Simulation summary

Zn₂BO₄H [P2₁] by r²SCAN+rVV10 → total magnetic moment per atom 0.0 μB/atom
Cu16Cd7SnSi8S32 [Cm] by HSE06 → total magnetic moment per atom 0.0 μB/atom
scheelite-type calcium molybdenum oxide [I4₁/a] by HSE06 → total magnetic moment per atom 0.0 μB/atom
Pt₄Rh₄Cr [I4/mmm] by r²SCAN → total magnetic moment per atom 0.0 μB/atom
Ba24Sr11CuO36 [Pm] by r²SCAN0 (remark: the magnetic order is undecided) → total magnetic moment per atom 0.0 μB/atom
In₇Cu₁₆BO₃₂ [C2] by r²SCAN+U (remark: the magnetic order is undecided) → total magnetic moment per atom 0.0 μB/atom
Ti₄SrBa₃O₁₂ [I4mm] by r²SCANh → total magnetic moment per atom 0.0 μB/atom
Tl₂Pd₃Ba [P6mm] by r²SCAN → total magnetic moment per atom 0.0 μB/atom